First-principles data

Formula; System; Theory; Remark; Result
aqueous cleavage of the Si-Si bond of Si(OH)-Si at a corner of a ten-atom cage cut from silicon and capped with H, as on a (111) face (a cluster model of silicon) by acid hydrolysis with H3O⁺; 3 extra explicit H2O, [etchant] = 1 M, direct route, no adduct; LC-ωPBE-D3(BJ)/SMD//B3LYP-D4; "this method missed its lab check; probably too high, as the hydronium must stay beside the bond"; "effective activation Gibbs energy at 25 °C (maximum rise above the lowest preceding minimum, reactants included) 173.3 kJ mol⁻¹; log10(k_Eyring/s⁻¹) per bond at 25 °C with 1 mol/L etchant -17.6"
a single Ir adatom at a B step (with a triangular microfacet) of Ag(111); -; r2SCAN+rVV10; "this method missed its lab check on metal adatoms; functionals disagree on its spin; one such structure, met by chance"; E_ads (free-atom reference) after it has entered or rearranged the surface -5.565 eV